a C dangling bond (backed by three Si) near the interface of nitrided SiO2 on 4H-SiC(11-20), 0.8 Å into the 4H-SiC from interface 2 by TASK (remark: one site in one model; the same calculation in HSE06 failed its lab check) => E_t − E_v (0/-1), 4H-SiC 1.31 eV